Computed values

Crystal  Symmetry  Functional  Mean Bader basin volume (Zr) [Å³]  Mean Bader basin volume (Pt) [Å³]  Mean Bader basin volume (Cu) [Å³]  Mean Bader basin volume (In) [Å³]  Mean Bader basin volume (Al) [Å³]
Zr$_{2}$Pt$_{2}$Cu$_{2}$InAl  P$\bar{4}$m2  r²SCAN  13.2  25.1  15.1  17.6  8.3